At the r2SCAN level, Rb2YGaSi4O12 (C2/c) shows a mean Bader basin volume (Rb) of 26.6 Å³, a mean Bader basin volume (Y) of 12.7 Å³, a mean Bader basin volume (Ga) of 8.6 Å³, a mean Bader basin volume (Si) of 2.8 Å³ and a mean Bader basin volume (O) of 17.5 Å³.